Computed values

Calculations on a free-standing Hf0.5Zr0.5O2 slab (parent phase: polar orthorhombic Pca21, orientation: (101), cation layers: 6) (polar axis: c, ordering: alternate Hf/Zr planes, supercell: 1×2, O²⁻ transferred from negative to positive face: 1 per 74 Å²) with r2SCAN on r2SCAN+rVV10 geometries (remark: not checked against measurements) yield a surface energy per unit area (mean of both faces) of 1.79 J/m2, an E_rel (reference: bulk monoclinic P21/c) of 740.6 meV per cation, a bulk energy of the parent phase with respect to monoclinic P21/c bulk of 54.6 meV per cation, an energy of the modified slab minus that of the bare slab, per pair of charges added to the faces of -0.663 eV and a difference in vacuum energy level, positively poled face minus negatively poled face of 0.58 eV. With transition-state theory on r2SCAN+rVV10, we obtain for a Ni monomer on Ta(110) (remark: this method missed its lab check on barriers) a Γ_hop per path in the easiest direction at 25 °C of 7900 s⁻¹, a Γ_hop per path in the easiest direction at 100 °C of 370000 s⁻¹, a Γ_hop per path in the easiest direction at 250 °C of 3.1e+07 s⁻¹ and a Γ_hop per path in the easiest direction at 400 °C of 3.5e+08 s⁻¹.